Simulation summary

TaW4Si10 (tantalum tungsten silicide) (space group I4/mmm) was studied in r2SCAN (remark: metallic, and in good metals electrons carry most of the heat), where its bulk-to-shear modulus ratio equals 1.17, its longitudinal sound velocity equals 7.05 km s⁻¹, its transverse sound velocity equals 4.46 km s⁻¹, its mean sound velocity v_m equals 4.90 km s⁻¹, its θ_D equals 611 K and its lower limit of lattice thermal conductivity equals 1.6 W/(m K). intermetallic Mg7Al3 (space group C2/m) was studied in r2SCAN, where its reflectance at 450 nm equals 87 %, its reflectance at 550 nm equals 86 %, its reflectance at 633 nm equals 85 % and its reflectance at 650 nm equals 85 %. Within r2SCAN, ScRhSi (space group Pnma) is found to have an imaginary part of the dielectric constant due to interband transitions at 3 eV of 14 and an imaginary part of the dielectric constant due to interband transitions at 5 eV of 8.7. Within r2SCAN, Sr2PdHfO6 (space group P21/c) is found to have an EFG V_zz (Sr) of -3.73 ×10²¹ V/m², a Sr-site field-gradient asymmetry parameter of 0.66, an absolute value of eQV_zz/h at the strontium nucleus of 27.5 MHz, a highest pure quadrupole resonance frequency of strontium of 4.42 MHz, an EFG V_zz (Hf) of 1.38 ×10²¹ V/m² and a Hf-site field-gradient asymmetry parameter of 0.68. Within r2SCAN, CsRbAuH3 (cesium rubidium gold hydride) (space group P6_3/mmc) is found to have a calculated smallest direct gap of 2.73 eV and a calculated energy gap including spin-orbit interaction of 2.36 eV. SrMnN2 (strontium manganese nitride) (space group Cmce) was studied in r²SCAN+SOC, where its orbital magnetic moment of manganese with spins along the a axis equals -0.015 μB and its orbital magnetic moment of manganese with spins along the b axis equals -0.016 μB. Within r2SCAN, La2Pt4CuGe3 (space group P-4m2) is found to have a minimum Pt–Ge interatomic distance of 2.46 Å, a minimum Pt–Cu interatomic distance of 2.53 Å and a minimum La–Cu interatomic distance of 3.26 Å. Within r2SCAN, InZr3S6 (space group P21/m) is found to have a ΔE_f of -1.5 eV/atom. Within r2SCAN, BaCaCuSi3 (space group Fmmm) is found to have a small-sphere absorption in water over the 400–700 nm range of 10 μm²/μm³ and a small-sphere absorption in water over the 700–1350 nm range of 5.8 μm²/μm³. Within r2SCAN, Mg2SiO4 (space group Fddd) is found to have an energy separation ΔE to the next valence band of 0.16 eV. Cu5InGe (copper indium germanide) (space group P4/mmm) was studied in r2SCAN, where its ΔE_f equals 0.1 eV/atom. Within r2SCAN, Ag2Pd(NO2)4 (space group P2_1/c) is found to have an electron m* (∥ a) of 3.1 mₑ, an electron effective mass perpendicular to the ab plane of 9.8 mₑ and an electron mass parallel to the b-axis of 12 mₑ. Within r²SCAN+U, FeHfF6 (iron hafnium fluoride) (space group P-1) is found to have a Néel temperature of 2.2 K, a T_MFA of 2.8 K, a Curie–Weiss temperature of -3.3 K, a bandwidth of the spin-wave dispersion of 0.40 meV and a maximum magnon velocity v_max of 0.28 km s⁻¹. Within r2SCAN, intermetallic MnRuPtAl (space group F-43m) (remark: metallic, and in good metals electrons carry most of the heat) is found to have a bulk-to-shear modulus ratio of 1.92, a longitudinal sound velocity of 5.56 km s⁻¹, a transverse sound velocity of 3.08 km s⁻¹, a mean sound velocity v_m of 3.43 km s⁻¹, a θ_D of 425 K and a lower limit of lattice thermal conductivity of 1.1 W/(m K). RbTl2ZnBr5 (rubidium thallium zinc bromide) (space group I4/mcm) was studied in r²SCAN+rVV10, where its effective mass of electrons in the (001) plane equals 0.57 mₑ and its effective mass of electrons along the crystallographic c axis equals 2.0 mₑ. Within r2SCAN, intermetallic Ca2Ni15Al2 (space group R-3m) is found to have a maximum ρλ over the transport axes of 15.2 ×10⁻¹⁶ Ω m² and a spin polarization of the current of 58 %. Within r²SCAN+rVV10, BaSrSn2Se4 (barium strontium tin selenide) (space group P2/m) is found to have a pressure coefficient of the band gap dE_g/dP of -25.4 meV/GPa, a calculated ∂E_g/∂(ln V) of 1.23 eV, a calculated change in the smallest direct energy gap per unit volumetric strain of 1.23 eV and a bulk modulus of 48.5 GPa. Nb2VB2 (niobium vanadium boride) (space group P4/mbm) was studied in r2SCAN, where its ΔE_f equals -0.8 eV/atom. Within r²SCAN+SOC, Na2Si2O5 (space group Pbcn) is found to have a r²SCAN energy gap with spin-orbit interaction of 5.18 eV. Au2RhIn (space group P4/mmm) was studied in r2SCAN, where its density of states at the Fermi level equals 0.23 per eV per atom. Within r2SCAN, Sr2Pt4ZnGe3 (strontium platinum zinc germanide) (space group P-4m2) is found to have an average Sr Bader charge of 1.44 e, an average Pt Bader charge of -1.05 e, an average Zn Bader charge of 0.42 e and an average Ge Bader charge of 0.30 e. pyrochlore Cd2Os2O7 was studied in r2SCAN, where its T_MFA equals 321 K, its Curie–Weiss temperature equals -885 K, its bandwidth of the spin-wave dispersion equals 222 meV, its maximum magnon velocity v_max equals 66 km s⁻¹ and its min. magnon speed equals 47 km s⁻¹. MgCdSn2As4 (magnesium cadmium tin arsenide) (space group I-4) was studied in r²SCAN+rVV10, where its effective mass of electrons in the (001) plane equals 0.060 mₑ and its effective mass of electrons along the crystallographic c axis equals 0.058 mₑ. Within r²SCAN+SOC, PN4H8At (space group P4/nbm) is found to have a SOC-induced valence-band spin splitting of 0.00 meV, a valence-band spin-splitting coefficient α of 0.00 eV Å, a magnitude of the conduction-band spin splitting of 0.00 meV and a k-linear conduction-band spin-splitting coefficient of 0.00 eV Å. Within r2SCAN, intermetallic Zr6WIr5 (space group Immm) is found to have a maximum ρλ over the transport axes of 12.6 ×10⁻¹⁶ Ω m². Within r2SCAN, intermetallic MgNiCuIn (space group F-43m) is found to have an imaginary part of the dielectric constant due to interband transitions at 0.5 eV of 27, an imaginary part of the dielectric constant due to interband transitions at 0.75 eV of 7.3, an imaginary part of the dielectric constant due to interband transitions at 1 eV of 4.0, an imaginary part of the dielectric constant due to interband transitions at 1.25 eV of 3.8, an imaginary part of the dielectric constant due to interband transitions at 1.5 eV of 6.2 and an imaginary part of the dielectric constant due to interband transitions at 2 eV of 8.7. Cd2UOsO8 (space group Cmmm) was studied in r2SCAN, where its number of electrons in occupied 5d states per Os atom equals 5.1, its mean energy of the filled osmium 5d states measured from the valence band edge equals -5.27 eV, its number of electrons in occupied 2p states per O atom equals 4.8 and its mean energy of the filled oxygen 2p states measured from the valence band edge equals -3.98 eV. Fr3ICl2 (space group P-3m1) was studied in r²SCAN+rVV10 shifted to the HSE06 gap, where its long-wavelength refractive index equals 1.67, its ε_∞ equals 2.79, its real refractive index (589 nm) equals 1.70, its long-wavelength Δn equals 0.008, its Δn at 589 nm equals 0.010 and its ν_d equals 34. Within r2SCAN, BaFe3Ge2 (barium iron germanide) (space group P6_3/mmc) is found to have a real permittivity ε′ at 633 nm of -1.5 and an imaginary part of the dielectric function at 633 nm of 14. TiTe2 (titanium telluride) (space group R-3m) was studied in r²SCAN+rVV10, where its reflectance at 450 nm equals 34 %, its reflectance at 550 nm equals 35 %, its reflectance at 633 nm equals 28 % and its reflectance at 650 nm equals 28 %. Y6RhO12 (space group R-3) was studied in r²SCAN shifted to the HSE06 gap, where its refractive index perpendicular to the c axis at 589 nm equals 2.90 and its refractive index at 589 nm for light polarized along c equals 2.22. Fr2LiTmAt6 (space group Fm-3m) was studied in r²SCAN+rVV10 (remark: 4f levels left out), where its calculated smallest direct gap equals 3.19 eV, its calculated energy gap including spin-orbit interaction equals 2.57 eV and its calculated spin-orbit-corrected direct band-gap energy equals 2.57 eV.